Calculated properties

Task: estimate the r²SCAN on RPBE geometries result for substitutional Cr solute on the Co site at the core of a basal-slip ⟨a⟩ edge dislocation in Co (No. 194) (Burgers vector 1/3⟨11-20⟩, line along ⟨1-100⟩, glide plane (0001), one defect per 8.7 Å of line) (remark: this method missed its lab check in other metals; only the best place tried, as it's hardly bound or is repelled; this method wrongly puts fcc cobalt below hcp).
Answer: defect–dislocation binding energy, positive for attraction -0.02 eV

Task: estimate the GGA-PBEsol result for interstitial O at the 1/2⟨110⟩ 60° dislocation in Rh (Fm-3m) (Burgers vector 1/2⟨110⟩, line along ⟨110⟩, glide plane (111), one defect per 8.0 Å of line) (remark: the same calculation in r2SCAN missed its lab check in other metals).
Answer: defect–dislocation binding energy, positive for attraction 1.41 eV

Task: estimate the HSE06 on r²SCAN geometries result for substitutional Al on the Si site at the Si-core 90° Shockley partial in the basal plane of SiC (No. 186) (4H polytype, Burgers vector 1/3⟨1-100⟩, line along ⟨11-20⟩, glide plane (0001), core structure: glide set, with the double-period reconstruction, one defect per 12.3 Å of line) (remark: the same calculation in r2SCAN missed its lab check in Si).
Answer: binding energy to the dislocation in charge state -1 (positive = attractive) 0.59 eV

Q: What does RPBE on PBEsol geometries give for W on Pd's site at the 1/2⟨110⟩ edge dislocation in Pd (Fm-3m) (Burgers vector 1/2⟨110⟩, line along ⟨112⟩, glide plane (111), one defect per 9.5 Å of line) (remark: the same calculation in r2SCAN missed its lab check; only the best place tried, as it's hardly bound or is repelled)?
A: The defect–dislocation binding energy, positive for attraction is -0.08 eV.

Q: What does r²SCAN give for interstitial C at the 90° Shockley partial in Si (Fd-3m) (Burgers vector 1/6⟨112⟩, line along ⟨110⟩, glide plane (111), core structure: glide set, with the single-period reconstruction, one defect per 15.4 Å of line) (remark: this method missed its lab check)?
A: The binding energy to the dislocation in charge state 0 (positive = attractive) is 2.16 eV and the binding energy to the dislocation in charge state -1 (positive = attractive) is 2.38 eV.

Task: estimate the HSE06 on r²SCAN geometries result for Sn on Ga's site at the threading edge (a-type) dislocation in GaN (P63mc) (Burgers vector 1/3⟨11-20⟩, line along [0001], glide plane (1-100), core structure: 5/7 ring, one defect per 10.4 Å of line) (remark: the same calculation in r2SCAN missed its lab check in Si).
Answer: binding energy to the dislocation in charge state +1 (positive = attractive) 0.56 eV

Q: What does r²SCAN on PBEsol geometries give for substitutional V (Mo site) at the 1/2⟨111⟩ dislocation of screw character in Mo (No. 229) (Burgers vector 1/2⟨111⟩, line along ⟨111⟩, one defect per 8.1 Å of line) (remark: this method missed its lab check in other metals; only the best place tried, as it's hardly bound or is repelled)?
A: The defect–dislocation binding energy, positive for attraction is 0.04 eV.

Task: estimate the r²SCAN on PBEsol geometries result for silicon replacing niobium at the pure screw (1/2)⟨111⟩ dislocation in Nb (No. 229) (Burgers vector 1/2⟨111⟩, line along ⟨111⟩, one defect per 8.5 Å of line) (remark: this method missed its lab check in other metals).
Answer: defect–dislocation binding energy, positive for attraction 0.25 eV